Simulation summary

[r²SCAN] rhombohedral YOF (space group R-3m), As atom occupying an Y lattice site: Bader charge of the As atom in charge state +2 = 2.78 e, Bader charge of the As atom in charge state 0 = 1.80 e, Bader charge of the As atom in charge state -2 = 0.62 e
[r²SCAN] wurtzite AlN (space group P6₃mc), As atom occupying a N lattice site: Bader charge of the As atom in charge state +6 = 1.31 e, Bader charge of the As atom in charge state +2 = -1.30 e, Bader charge of the As atom in charge state +1 = -1.79 e, Bader charge of the As atom in charge state 0 = -2.32 e
[r²SCAN] sellaite (MgF₂), interstitial As atom: Bader charge of the As atom in charge state +5 = 3.28 e, Bader charge of the As atom in charge state +3 = 2.10 e, Bader charge of the As atom in charge state +2 = 1.43 e, Bader charge of the As atom in charge state +1 = 0.71 e, Bader charge of the As atom in charge state 0 = 0.00 e, Bader charge of the As atom in charge state -1 = -0.74 e
[r²SCAN] rutile GeO₂, interstitial As atom (remark: the guest may have taken a host atom's site): Bader charge of the As atom in charge state +5 = 2.95 e
[r²SCAN] diamond (C), As at a substitutional site: Bader charge of the As atom in charge state +1 = 1.73 e, Bader charge of the As atom in charge state 0 = 1.67 e
[r²SCAN] ScAl7N8 (space group Cm), As on Sc's site, an ordered alloy: Bader charge of the As atom in charge state +2 = 2.26 e, Bader charge of the As atom in charge state 0 = 1.31 e, Bader charge of the As atom in charge state -2 = 0.17 e
[r²SCAN] HfZrO₄ (space group P2₁), As atom occupying an O lattice site, ordered alloy, Wyckoff position 2a, neighbors: 2 Zr + 1 Hf + 1 O, mean distance 2.21 Å: Bader charge of the As atom in charge state +7 = 2.86 e, Bader charge of the As atom in charge state +5 = 1.71 e, Bader charge of the As atom in charge state +3 = 0.56 e, Bader charge of the As atom in charge state +1 = -0.33 e, Bader charge of the As atom in charge state 0 = -0.83 e, Bader charge of the As atom in charge state -1 = -1.22 e
[r2SCAN+rVV10] zinc blende InP, As atom occupying a P lattice site: Bader charge of the As atom in charge state 0 = -0.86 e